Simulation summary

[r²SCAN] (001) ZrCuGe surface (P4/nmm), 20.0 Å thick film: near-Fermi-level density of states (DOS, window half-width ≈ 0.2 eV) = 0.445 states/eV per atom
[LDA] Ba3SnCl2 (Immm), (100) surface, 9.5 Å film: near-Fermi-level density of states (DOS, window half-width ≈ 0.2 eV) = 0.263 states/eV per atom
[r²SCAN+SOC] (111) IrRh3 surface (Pm-3m), 8.8 Å thick film (remark: doubtful): near-Fermi-level density of states (DOS, window half-width ≈ 0.2 eV) = 1.366 states/eV per atom
[GGA-PBEsol] (110) Rh4NiIn5 surface (P4/mmm), 6.6 Å thick film (remark: doubtful): near-Fermi-level density of states (DOS, window half-width ≈ 0.2 eV) = 0.568 states/eV per atom